LuPt₇ in Fm3̄m, cubic, neutral point defect Va_{Pt} by r²SCAN with the RPA's correction → RPA-corrected platinum vacancy formation energy 1.24 eV
Ni₂Cu₄Sn₅ in C2/c, monoclinic by DFT (r2SCAN) → mean atomic volume 16.9 Å³ per atom